Task: estimate the HSE06 result for cubic Nb₄Mn₄Ni₄Al₃Ga (space group P4̄3m).
Answer: density of states within about 0.4 eV of the Fermi energy 0.531 states/eV per atom

Q: What does PET-OMAD-S (machine-learned potential) give for MgGeO3 (space group Pbca) (-1.5% biaxial strain in the (001) plane)?
A: The frequency of the lowest Γ-point optical mode (negative values denote imaginary frequencies) is 46.24 1/cm.

Q: What does PBEsol give for orthorhombic ScInAl₂N₄ (space group Cmmm) (at a pressure of 6 GPa)?
A: The calculated minimum vertical band gap is 2.673 eV.

Q: What does GW (G0W0 from r2SCAN) give for a two-dimensional crystal of WMoS₃Se (uniaxial strain of -2% in the sheet plane, transverse to the shortest primitive vector)?
A: The calculated minimum vertical band gap is 2.682 eV.

Task: estimate the N12 result for tetragonal FePt₄PdP (space group P4/mmm).
Answer: total magnetic moment per atom 0.00 Bohr magnetons per atom

Task: estimate the LDA result for tetragonal CmSe₂ (space group P4/nmm) (remark: doubtful: it includes the strain energy of another functional's geometry).
Answer: ΔHf -1.52 eV per atom

Q: What does r2SCAN give for tetragonal Sr₂TaNbN₂O₄ (space group P4cc)?
A: The ΔHf is -2.63 eV per atom.

Task: estimate the HSE06 result for tetragonal TiCoNi₂Ge₂ (space group P4mm) (remark: doubtful).
Answer: volume 13.7 Å³/atom

Task: estimate the HSE06 result for trigonal BaFeS₂O₈ (space group P3̄m1) (uniaxially strained by -0.75% along [0001]).
Answer: average strain perpendicular to the loading direction 0.175 %

Q: What does PET-OMAD-S (machine-learned potential) give for orthorhombic Zr₂TaNbGe₂ (space group Immm) (+2.4% biaxial strain parallel to (001))?
A: The strain energy is 16.34 meV atom⁻¹ and the mean in-plane normal stress in the tension-positive convention is 5.776 GPa.

Task: estimate the r2SCAN result for GaAl5P4As2 (space group Cm) (-2% biaxial strain in the (001) plane) (remark: doubtful).
Answer: effective mass of electrons 0.39 m_e

Task: estimate the WC result for rhombohedral InGa₃As₃Sb (space group R3m).
Answer: density of states within about 0.2 eV of the Fermi energy 0.077 states/eV per atom